Within r2SCAN, tantalum mononitride (TaN) (P-6m2) (structure type WC, equal biaxial tensile strain parallel to (10-10), stress-free along the normal) is found to have a Ta-N bond length (most elongated bond) under a biaxial strain of 0% of 2.226 angstrom, a Ta-N bond length (most elongated bond) under a biaxial strain of 0.8% of 2.239 angstrom, a Ta-N bond length (most elongated bond) under a biaxial strain of 2% of 2.260 angstrom, a Ta-N bond length (most elongated bond) under a biaxial strain of 4% of 2.298 angstrom, a Ta-N bond length (most elongated bond) under a biaxial strain of 6% of 2.337 angstrom and a Ta-N bond length (most elongated bond) under a biaxial strain of 8% of 2.377 angstrom.
Within HSE06, t-Hf0.5Zr0.5O2:Y (P42/nmc) with 18.8% Y on the cation sublattice and 4.69% charge-compensating V_O on the O sublattice (fully relaxed Hf13Zr13Y6O61 supercell, one special quasi-random structure) (remark: not checked against measurements; the tetragonal cell is distorted, and is tetragonal only on average; nearer to cubic than to tetragonal) is found to have a calculated energy band gap (counting any defect levels) of 5.6 eV.
Within RPBE on rescaled PBEsol geometries, a free-standing 1.78 nm thick (0001) film of Co (P63/mmc) (9 atomic layers) (remark: this method missed its lab check on elements' work functions) is found to have a WF of 4.73 eV.
Within r2SCAN+rVV10, Mo adatom on a free-standing h-BN monolayer with a 21.8° 5-7 grain boundary with N-N bonds (remark: not checked against measurements; a trap on the path costs more to leave; from below, a trap on the path costs more to leave; the highest hop lies on one face, not in the crossing) is found to have an activation energy for passing through the sheet from above, starting from the landing site of 0.84 eV and an activation energy for passing through the sheet from below, starting from the landing site of 0.81 eV.
gaseous YCl3(OH2)⁻ (doublet, anion of: aquatrichloroyttrium) was studied in ωB97X-D3(BJ), where its ∠(Cl–Y–O)_max equals 177 deg.
the isolated neutral O–Os diatomic system (lowest-energy electronic state found) was studied in scalar-relativistic r2SCAN, where its E_HOMO at R = 0.2 Å equals -5.31 eV, its E_HOMO at R = 0.25 Å equals -5.32 eV, its E_HOMO at R = 0.3 Å equals -4.90 eV, its E_HOMO at R = 0.35 Å equals -4.44 eV, its E_HOMO at R = 0.4 Å equals -4.24 eV and its E_HOMO at R = 0.45 Å equals -4.08 eV.
Within HSE06, molecular O2 at an interstitial site in a-InGaZnO4 with a reduced density of 5.53 g/cm³ (site beside a cavity, triplet O2 when q = 0, no metal–O bond at either end, n-type limit with E_F at the CBM, vs. O2 gas) (remark: a learned potential made the glass; not checked against measurements, and a related check on crystals missed; without dispersion; one site in one model; includes a lasting rearrangement of the glass) is found to have an energy required to form the defect in charge state -1 of 0.16 eV.
Within LAK on r2SCAN geometries, a Zn atom (neighbours O at 1.95, 2.03 and 2.04 Å; H at 1.73 Å; nearest metal Zn at 2.81 Å; 1.73 Å from the defect) at an O vacancy holding one H (charge 0; as H on metal; the missing O was bonded to 1 In and 2 Zn; nearest metals Zn at 1.8 Å, Zn at 1.8 Å, In at 2.6 Å, Ga at 3.3 Å and Ga at 3.7 Å) in amorphous In-Ga-Zn oxide (In:Ga:Zn = 1:2:1) (remark: a learned potential made the glass; this form is never the stable one in HSE06) is found to have a local s spin magnetization inside the PAW sphere of -0.003 electrons, a l = 1 projected spin population in the atom's PAW augmentation sphere of 0.000 electrons and a d-projected spin population within the atomic PAW sphere of 0.007 electrons.
Within rev-vdW-DF2 on r2SCAN+rVV10 geometries, one He atom in porous organosilicate glass (SiCOH) with two methyl groups to three Si (modelled as Si27C18O45H54) (remark: not checked against measurements; the glass is a bond-switching model; in some cells the top is approximate, as no saddle converged) is found to have an overall permeation barrier along the optimal minimum-energy path (MEP) through the glass, referenced to the isolated gas species (5-cell median) of -0.02 eV and a 5-cell median of the bottleneck energy on the easiest diffusion path through the glass, relative to the most stable site of 0.02 eV.
an isolated Cl atom on pristine Pnma-NiSi(010) (b < a, c) was studied in rev-vdW-DF2 (remark: not checked against measurements; probably depends on the cell's size; the thin slab distorts; the surface is metastable, as it has a lower form), where its adatom binding energy relative to the free atom (negative = bound) equals -3.712 eV.
Within scalar-relativistic r2SCAN, the isolated neutral O–F diatomic system (spin treatment: unrestricted, state: lowest found) is found to have an expectation value of S² at a separation of 0.07 Å of 0.76, an expectation value of S² at a separation of 0.1 Å of 0.76, an expectation value of S² at a separation of 0.125 Å of 0.77, an expectation value of S² at a separation of 0.15 Å of 0.77, an expectation value of S² at a separation of 0.2 Å of 0.82 and an expectation value of S² at a separation of 0.25 Å of 3.75.
intermediate 1 in the scission of the Si-O bond of SiO2 (cluster model SiF3-OSi(OSiH3)3) by the OH⁻ anion in an aqueous medium (3 further explicit waters, etchant at 1 mol/L, associative path; at this point: adduct) was studied in ωB97M-V/SMD//B3LYP-D4, where its Si–O(leaving group) Wiberg bond index equals 0.66, its q_IAO(central Si) equals 1.99 e and its IAO atomic charge on the departing O atom equals -1.02 e.